Computed values

ScNi₆Ge₄(11-26) (space group R-3m) by DFT-r2SCAN -> E_vac − EF 4.43 eV
Y₃Ge₂(110) (space group P4/mbm) by DFT-r2SCAN -> surface energy 1.32 J/m^2
CaW₃O₉ (space group P2₁/m) by r2SCAN+U -> E_f -2.42 eV per atom
Y2AgSe (space group Cmcm), (010) surface by DFT-r2SCAN -> E_vac − EF 3.00 eV
calcium indate (space group P-6) by DFT-HSE06 -> theoretical energy gap 3.40 eV; vs lab value: CaIn2O4 (Pnma): band gap = 3.2 eV (powder, approximate, RuO2-loaded photocatalyst)
BaLaZnTe₃(101) (space group Pnma) by r2SCAN+rVV10 -> E_vac − EF 3.72 eV
Ti₄ZnGa₁₁ (space group P4mm) by DFT-r2SCAN (remark: −2.11 eV on another face) -> r²SCAN ΔE_ads(S) -1.80 eV
Ba₆La₂In₄O₁₅ (space group Cc) by HISS -> theoretical electronic band gap at the HISS level 4.73 eV, theoretical difference between the lowest direct and fundamental band gaps (E_dir − Eg) in HISS 0.03 eV
CuAu-ordered GaSb₀.₅As₀.₅, Ge(Ga) by a hydrogen-like model (on r2SCAN+rVV10's band mass) (remark: a hydrogen-like estimate) -> donor ionisation energy EC − ED calculated with HSE06 0.00 eV, distance of the deepest charge transition level from the closer band edge, calculated with HSE06 0.00 eV
LaBiO₂I₂ (space group P4mm) by DFT-r2SCAN -> ε_elec from r2SCAN 5.85
CuAsTe (space group Pnma) by r2SCANh -> mean atomic volume 24.6 Å³/atom
CdZn3Se4 (space group Pmn21) by r2SCAN+rVV10 -> net magnetic moment μ 0.00 μ_B/atom